Calculated properties

Compound, Symmetry, System, Theory, Remark, Result
4H-SiC, P63mc, "O on C's site next to Sc on Si's site, in its lowest form at each charge", DFT-HSE06, not checked against measurements, "trap level Et − Ev (0/−) 2.59 eV; d(ET − EV)/dp, 0/-1 level 8 meV/GPa; linear pressure coefficient of E_CBM − ε(0/-1) -6 meV/GPa"
zinc blende InP, "F-43m, #216", "In-on-P antisite, net spin 2 μB at charge +2 and 3 μB at charge +1", DD-r²SCAN + one-dimensional multiphonon theory with HSE06 coupling, "the spin is unsure; from an extrapolated curve; other routes probably dominate; such values missed their lab check badly, and real capture can be far faster", σn(T = 300 K) for direct multiphonon capture of an electron at a defect of charge +2 2.2e-20 cm²